Calculated properties

LAK on r2SCAN geometries predicts that an O atom (bonded to 2 Ga; 3.89 Å from the defect) at interstitial H (charge -1; as H on metal; nearest metals Zn at 1.7 Å, In at 1.9 Å, Ga at 3.1 Å, Ga at 3.4 Å and Zn at 3.4 Å) in low-density amorphous structure of InGaZnO4 at 5.53 grams per cubic centimetre (remark: such values missed their lab check; a learned potential made the glass; usually not the lowest form at this charge) has a ¹⁷O QCC (C_Q) of 4.60 MHz. r²SCAN predicts that an O atom (bonded to 1 In and 2 Ga; 3.50 Å from the defect) at interstitial H (charge -1; as a hydroxyl; nearest metals Ga at 2.3 Å, Ga at 2.4 Å, Ga at 2.5 Å, In at 2.5 Å and In at 2.8 Å) in amorphous In-Ga-Zn oxide (In:Ga:Zn = 2:3:1) (remark: such values missed their lab check; a learned potential made the glass; it may ionize in a larger cell; metals trap two of the electrons, and in HSE06 such forms are almost never as stable as charge +1; the sign means little, as η is near 1) has a ¹⁷O QCC (C_Q) of 5.22 MHz and a quadrupole asymmetry parameter η of 0.95.